Formula; Case; Theory; Remark; Result
amorphous indium gallium zinc oxide with an atomic ratio of In:Ga:Zn = 3:1:1; "Zn atom (neighbours O at 1.93, 2.08, 2.12 and 2.12 Å; H at 1.78 Å; nearest metal In at 3.08 Å; 1.78 Å from the defect) at an O vacancy holding two H (charge 0; as two H on metals; the missing O was bonded to 2 In and 2 Zn; nearest metals Zn at 1.9 Å, In at 2.2 Å, Zn at 2.5 Å, In at 2.5 Å and Zn at 3.0 Å)"; HSE06 on r²SCAN geometries; "such values missed their lab check; a learned potential made the glass; the sign means little, as η is near 1"; "⁶⁷Zn quadrupole coupling C_Q (eQV_zz/h) -21.6 MHz; quadrupolar asymmetry parameter ηQ 0.99"
monoclinic ZrO2; Te_O defect, O site with Zr coordination number 3 and average bond distance 2.09 Å, supercell moment 0 μB for charge +2, 1 μB for charge +1, metastable atomic arrangement for charge +1; DD-r²SCAN + one-dimensional multiphonon theory with HSE06 coupling; "it has rearranged away from the named sites; one charge is never the lowest (negative U); from an extrapolated curve; near or past the s-wave limit, so it only shows fast capture; depends on where the coupling is taken; such values missed their lab check badly, and real capture can be far faster"; σn (direct multiphonon, 300 K, q = +2) 1.8e-14 cm²
α-cristobalite SiO2(101) surface with 2.4 OSi(CH3)3 and 2.4 OH groups per nm²; "C atom (in C2H6N; bonded to 3 H and N; C-N 1.47 Å; one of 2 alike) of reacted Sn(NMe2)4 (split into C4H12N2Sn (with no bond to the surface), C2H6N (on Si) and C3H9N (with CH3 from the slab, with no bond to the surface)), areal coverage of 0.61 per square nanometer"; r²SCAN ΔSCF on r²SCAN+rVV10 geometries; "its lab check passed, but had no case like this; one of several forms of this termination; other products may be lower"; C 1s core-level binding energy (CLBE, from the surface's pre-adsorption vacuum level, aligned to one measured peak) 289.64 eV
dissociative electron attachment to gas-phase Mo(C6H6)(CO) producing Mo(CO)⁻ and C6H6; -; ωB97M-V//ωB97X-D3(BJ); "not checked against measurements; the double hybrid and the other functionals disagree; a ground state's spin is unsure; spin-contaminated"; 0 K thermochemical limit for the reaction 1.82 eV